Computed values

tetragonal neodymium iron silicide (NdFe2Si2) in #139 by r²SCAN -> cell volume per atom 16.5 Å³/atom